Computed values

Calculations on TmFe6Sn6 (P6/mmm, #191) with PBE yield an a of 5.408 Å and a cell length c of 8.932 Å.

Calculations on HZO (C2/m, #12) with r²SCAN yield a calculated min. direct gap of 4.207 eV.

Calculations on OII-hafnium dioxide ((010) in-plane biaxial strain of -2%) with MACE-MPA-0+D3(BJ) (machine-learned potential) yield a strain-induced change in total energy of 12.86 meV per atom and an avg. in-plane stress (+ = tension) of -10.61 GPa.

With PBEsol, we obtain for HgPbO3 (Cmcm, #63) (remark: doubtful) an average DOS within approximately ±0.2 eV of the Fermi level of 0.086 states/eV per atom.